formula & space group & theory & energy of formation [eV/atom] \\
\hline
CsBr$_{2}$ & C2/m & r2SCAN & -1.52 \\